Simulation summary

Formula & Symmetry & Case & Functional & Remark & Result \\
\hline
gaseous LaCl3(NMe3) & - & name: trichloro(trimethylamine)lanthanum & binary-encounter-Bethe (BEB) theory on G0W0 levels//ωB97X-D3(BJ) & not checked against measurements & electron-impact ionization rate coefficient (Maxwellian electrons, kT = 2 eV) 6.5e-16 m³/s; electron-impact ionization rate coefficient (Maxwellian electrons, kT = 3 eV) 5.7e-15 m³/s; electron-impact ionization rate coefficient (Maxwellian electrons, kT = 5 eV) 3.8e-14 m³/s; electron-impact ionization rate coefficient (Maxwellian electrons, kT = 10 eV) 1.9e-13 m³/s \\
a single Ru adatom on Pt(111) with a quarter monolayer of N & - & - & PBEsol & not checked against measurements; the adatom is metastable, as it's lower once it enters or rearranges the surface; it may sink or react before it hops; the added element's arrangement is assumed & hopping diffusion barrier in the easiest direction 0.642 eV \\
amorphous In-Ga-Zn-O (In:Ga:Zn = 2:1:3) & - & Zn atom (bonded to 3 O and 1 H; to 4 O without the defect; 1.68 Å from the defect) at an O vacancy holding two H (charge 0; as two H on metals; the missing O was bonded to 1 Ga and 3 Zn; nearest metals Zn at 1.9 Å, Zn at 2.0 Å, Zn at 2.5 Å, Ga at 3.2 Å and Zn at 3.3 Å) & r²SCAN & such values missed their lab check; a learned potential made the glass & quadrupole coupling C_Q of ⁶⁷Zn 11.8 MHz; field-gradient asymmetry η 0.14 \\
orthorhombic antimony selenide & Pnma, orthorhombic & Pt_{Sb} defect, Wyckoff 4c, CN = 6 (Se), d_avg = 2.95 Å & HSE06 & a charge may not be stable; a further charge may be stable & lowest stable charge -3 e \\
bixbyite indium oxide & Ia-3, cubic & C_{i} defect, BTE-RTA, T = 300 K, q = +4, n_def = 1e20 cm⁻³, carrier-phonon scattering not included & r2SCAN + T-matrix and Boltzmann transport & this method missed its lab check on dopants that give free carriers; the defect's scattering is probably a little low & phonon frequency (below which 50% of the heat is carried) 1.2 THz; phonon mean free path (below which 50% of the heat is carried) 160 nm \\
Pt on Zr's site in amorphous Zr41Si11N48 & - & mean over sites & RPBE on r2SCAN geometries & not checked against measurements; a learned potential made the glass; some hops differ from the host atom's; only 1 site gave a value; sites were chosen for an easy hop of the host's atom & binding energy to a neighbouring Zr vacancy (positive if they attract) -0.80 eV; activation energy of the vacancy hop relative to Zr's own (barrier difference less binding) -0.80 eV \\
free-standing 2H-WSe2 monolayer containing S_Se next to V_Se in the opposite Se sublayer & - & - & r2SCAN+rVV10 + spin-orbit coupling & such values missed their lab check & transition level above valence band (0/-1) 1.29 eV; transition level below conduction band (0/-1) 0.12 eV; transition level relative to the vacuum level (0/-1) -3.80 eV \\
ligand redistribution WF6(g) + Ga(CH3)3(g) → W(CH3)F5(g) + Ga(CH3)2F(g) & - & - & PW6B95-D3(BJ)//ωB97X-D3(BJ) (ωB97X-V for some structures) & not checked against measurements & activation enthalpy at 298 K (from separated reactants, singlet path) 45.1 kJ/mol \\
amorphous indium gallium oxide with an atomic In:Ga ratio of 1:2 & - & Ga atom (bonded to 4 O; 2.90 Å from the defect) at an O vacancy holding two H (charge 0; as two H on metals; the missing O was bonded to 3 Ga; nearest metals Ga at 1.9 Å, Ga at 2.3 Å, Ga at 2.4 Å, Ga at 2.9 Å and Ga at 3.0 Å) & r²SCAN & such values missed their lab check; a learned potential made the glass & quadrupole coupling C_Q of ⁷¹Ga 20.6 MHz; field-gradient asymmetry η 0.89 \\
gaseous BHCl2 & - & name: dichloroborane & binary-encounter-Bethe (BEB) theory on G0W0 levels//ωB97X-D3(BJ) & not checked against measurements & total electron-impact ionization cross section at 200 eV 6.45 Å²; total electron-impact ionization cross section at 500 eV 3.69 Å²; total electron-impact ionization cross section at 1000 eV 2.21 Å² \\
sphalerite zinc selenide & - & Al_{Zn}–N_{Se}, charge 0, C3v symmetry, local vibrational mode: the 2nd highest of 4, 2-fold degenerate & r²SCAN & - & isotope shift of the harmonic wavenumber (¹⁵N in place of ¹⁴N at the defect's N) -15.0 cm-1 \\
C at the asymmetric 61.9° grain boundary (1 -5 5)/(-7 -1 1) (Σ17) in fluorite CoSi2 & - & lowest-lying configuration found, 3.96 solute atoms nm⁻² & PBEsol & not checked against measurements; a lower structure may exist & segregation energy from its most stable site in bulk CoSi2 (negative if bound) (mean per solute atom) -1.00 eV \\